{"compound": "a-HfO2 with a surface OH coverage of 6.7 per nm²", "system": "reaction O-[C3H9Si]* + HfI4 → O-HfI3* + [C3H9Si]I at a full inhibitor layer of (dimethylamino)trimethylsilane (bound by SiMe3(NMe2) + H* → SiC3H9* + C2H7N; 2.5 per nm²), 10 Pa gas pressure, 1.19 nm² cell", "method": "transition-state theory on r2SCAN+rVV10", "remark": "not checked against measurements; one patch of a glass that a learned potential made; with estimated vibrations", "log10[k(250 °C)/s⁻¹] for the adsorbed precursor state reacting": -8.0}
{"compound": "clean W(110)", "system": "reaction HfI4 → HfI4* (between the inhibitors) at a full inhibitor layer of pyridine (bound by pyridine → C5H4N* + ½ H2; 4.7 per nm²), less one molecule per cell,, 10 Pa gas pressure, 1.48 nm² cell", "method": "transition-state theory on rev-vdW-DF2//r2SCAN+rVV10", "remark": "not checked against measurements; from a constrained structure, not a true saddle; the inhibitors move aside, over an unknown barrier; the top may be a constrained point on the way into the layer; with estimated vibrations", "log10[k(250 °C)/s⁻¹] for the adsorbed precursor state reacting": 10.6}
{"compound": "a-SiO2 with a surface OH coverage of 4.1 per nm²", "system": "reaction O-H* + Ir(MeCp)(chd) → O-Ir(MeCp)(chd·H)* (Ir(MeCp)(chd) = (1,3-cyclohexadiene)(methylcyclopentadienyl)iridium) at a full inhibitor layer of (dimethylamino)trimethylsilane (bound by SiMe3(NMe2) + H* → SiC3H9* + C2H7N; 2.8 per nm²), less one molecule per cell,, 10 Pa gas pressure, 1.45 nm² cell", "method": "transition-state theory on ωB97M-V//r2SCAN+rVV10", "remark": "not checked against measurements; one patch of a glass that a learned potential made; the slab has a lower form; with estimated vibrations", "log10[k(250 °C)/s⁻¹] for the adsorbed precursor state reacting": -7.9}
{"compound": "clean Cu(111)", "system": "reaction [C4H9S]* + Ru(tmm)(CO)3 → [C4H9S]Ru(tmm)(CO)2* + CO (Ru(tmm)(CO)3 = tricarbonyl(trimethylenemethane)ruthenium) at a full inhibitor layer of butanethiol (bound by BuSH → C4H9S* + ½ H2; 6.1 per nm²), 10 Pa gas pressure, 1.48 nm² cell", "method": "transition-state theory on optB88-vdW//r2SCAN+rVV10", "remark": "not checked against measurements; from a constrained structure, not a true saddle; with estimated vibrations", "log10[k(250 °C)/s⁻¹] for the adsorbed precursor state reacting": -59.8}
{"compound": "clean Ru(10-10)", "system": "reaction Hf(NMe2)4 → C8H23HfN4* + H* (by C-H scission; Hf(NMe2)4 = tetrakis(dimethylamido)hafnium) at a full inhibitor layer of aniline (bound by aniline → C6H6N* + ½ H2; 3.3 per nm²), 10 Pa gas pressure, 0.92 nm² cell", "method": "transition-state theory on rev-vdW-DF2//r2SCAN+rVV10", "remark": "not checked against measurements; an unconfirmed saddle; crowded by its periodic images; its electronic state is in doubt; r2SCAN+rVV10's magnetism here may be an artefact; the inhibitors move aside, over an unknown barrier; with estimated vibrations", "log10[k(250 °C)/s⁻¹] for the adsorbed precursor state reacting": -9.0}
{"compound": "bare TiN(100)", "system": "reaction Ru(acac)2(CO)2 → C12H13O6Ru* + H* (by C-H scission, with the H going to the surface's N; Ru(acac)2(CO)2 = bis(acetylacetonato)dicarbonylruthenium) at a full inhibitor layer of bis(dimethylamino)dimethylsilane (bound by SiMe2(NMe2)2 → SiC4H12N* + C2H6N*; 1.1 per nm²), 1.78 nm² cell, gas at 10 Pa", "method": "transition-state theory on rev-vdW-DF2//r2SCAN+rVV10", "remark": "not checked against measurements; with estimated vibrations", "log10[k(250 °C)/s⁻¹] for the adsorbed precursor state reacting": -2.0}
{"compound": "bare Mo(110)", "system": "reaction MoCl5 → MoCl4* + Cl* at a full inhibitor layer of hexanethiol (bound by HexSH → C6H13S* + ½ H2; 5.9 per nm²), 1.54 nm² cell, gas at 10 Pa", "method": "transition-state theory on optB88-vdW//r2SCAN+rVV10", "remark": "not checked against measurements; each molecule is taken to wait as the bound ion; from a constrained structure, not a true saddle; the adsorbed precursor is ionized, so this holds only at about one per cell; the inhibitors move aside, over an unknown barrier; the top may be a constrained point on the way into the layer; with estimated vibrations", "log10[k(400 °C)/s⁻¹] for the adsorbed precursor state reacting": -8.8}